Simulation summary

When HfTa2Co9 (R-3m) is calculated with r²SCAN, the largest site-resolved magnetic moment is 1.55 μ_B, the magnetization is 0.53 T, the unsigned degree of spin polarisation at EF is 87 % and the energy by which FM order is favored over the best competing order is 17 meV per magnetic atom. When Ag₂NiO₂ (C2/m, no. 12) is calculated with r²SCAN (remark: the magnetic order is undecided), the largest site-resolved magnetic moment is 0.88 μ_B, the magnetization is 0.00 T, the unsigned degree of spin polarisation at EF is 0.00 % and the energy by which FM order is favored over the best competing order is 0.0 meV per magnetic atom. When Nb₂F₅ (Im-3m, no. 229) is calculated with r²SCAN, the largest site-resolved magnetic moment is 0.06 μ_B. When Sc₄Hf₃ZrFe₁₆ (P-43m, no. 215) is calculated with r²SCAN, the largest site-resolved magnetic moment is 2.49 μ_B, the magnetization is 0.94 T, the unsigned degree of spin polarisation at EF is 6 % and the energy by which FM order is favored over the best competing order is 190 meV per magnetic atom. We ran r²SCAN+rVV10 on Cs₂Ba₁₄Ti₂O₁₇ (P4/nmm, no. 129) (remark: the magnetic order is undecided) and found that its largest site-resolved magnetic moment is 0.04 μ_B, its magnetization is 0.00 T and its unsigned degree of spin polarisation at EF is 0.00 %. We ran r²SCAN on Zn₆(IO₆)₂(O₂) (P-1, no. 2) (remark: the magnetic order is undecided) and found that its largest site-resolved magnetic moment is 0.23 μ_B, its magnetization is 0.02 T, its unsigned degree of spin polarisation at EF is 69 % and its energy by which FM order is favored over the best competing order is 0.2 meV per magnetic atom. We ran r²SCAN+U+rVV10 on NiSe₂O₇ (P2₁, no. 4) and found that its largest site-resolved magnetic moment is 1.72 μ_B, its magnetization is 0.00 T and its energy by which FM order is favored over the best competing order is -7 meV per magnetic atom. We ran PBE0 on Ba₇Ca₈Cu(O₂)₁₆ (P1, no. 1) (remark: the magnetic order is undecided) and found that its largest site-resolved magnetic moment is 0.67 μ_B and its magnetization is 0.02 T. When Sc3Ti2Ge3 (Pnma) is calculated with r²SCAN, the largest site-resolved magnetic moment is 0.89 μ_B, the magnetization is 0.20 T, the unsigned degree of spin polarisation at EF is 32 % and the energy by which FM order is favored over the best competing order is 23 meV per magnetic atom. When Gd₃BiO₃ (C2/m, no. 12) is calculated with r²SCAN, the largest site-resolved magnetic moment is 6.86 μ_B, the magnetization is 0.00 T and the energy by which FM order is favored over the best competing order is -9 meV per magnetic atom. When Fe2RhAu2 (I4/mmm) is calculated with r²SCAN (remark: the magnetic order is undecided), the largest site-resolved magnetic moment is 3.35 μ_B, the magnetization is 1.17 T, the unsigned degree of spin polarisation at EF is 64 % and the energy by which FM order is favored over the best competing order is 0.9 meV per magnetic atom. When monoclinic Eu₂Mo₃O₁₂ is calculated with r²SCAN (remark: the magnetic order is undecided), the largest site-resolved magnetic moment is 5.96 μ_B, the magnetization is 0.59 T and the energy by which FM order is favored over the best competing order is 1 meV per magnetic atom. We ran r²SCAN+rVV10 on EuGe₁₆Te₃₁ (P1, no. 1) (remark: the magnetic order is undecided) and found that its largest site-resolved magnetic moment is 6.83 μ_B, its magnetization is 0.05 T and its energy by which FM order is favored over the best competing order is 0.0 meV per magnetic atom. We ran LDA on Na₂Ti₄Nb₄VN₁₁ (R-3m, no. 166) (remark: the magnetic order is undecided) and found that its largest site-resolved magnetic moment is 0.44 μ_B, its magnetization is 0.00 T, its unsigned degree of spin polarisation at EF is 0.00 % and its energy by which FM order is favored over the best competing order is -3 meV per magnetic atom. We ran r²SCAN on CsNb₄O₁₀ (Cm, no. 8) (remark: the magnetic order is undecided) and found that its largest site-resolved magnetic moment is 0.13 μ_B, its magnetization is 0.02 T and its unsigned degree of spin polarisation at EF is 62 %. We ran r²SCAN on MnU₂N₄ (I4/mmm, no. 139) (remark: the magnetic order is undecided) and found that its largest site-resolved magnetic moment is 2.40 μ_B, its magnetization is 0.00 T and its unsigned degree of spin polarisation at EF is 0.00 %.